DFT results

Calculations on tetragonal CuMgBa [P4/nmm] ((001) biaxial strain, ε = -2%) with PET-OMAD-S (machine-learned potential) yield a volume per atom of 29 Å³ per atom.